Simulation summary

Within Boltzmann equation in r2SCAN, Cu2In2SiS6 (space group Cc) is found to have a fractional contribution of intermode tunnelling to κph at T = 300 K from the phonon Boltzmann equation in r2SCAN of 16.78 %, a κL anisotropy (max/min) at 300 K from the r²SCAN phonon BTE of 1.14, a smallest eigenvalue of the κL tensor at 300 K (r2SCAN-BTE) of 1.09 W/mK, a mean relative phonon linewidth at 300 K (BTE, r2SCAN) of 7.11 % and a BTE-calculated mean phonon thermal conductivity κph at 300 K using the r²SCAN functional of 1.18 W/mK.
CsCl-type FeCo was studied in r2SCAN+rVV10, where its mass density equals 8.45 g/cc, its energy relative to competing phases equals -21 meV atom⁻¹, its cohesive energy equals 5.17 eV/atom and its Fermi-level density of states equals 0.32 per eV per atom. As measured, it has a density of 8.23 g/cm³ (wairauite, calculated from X-ray cell).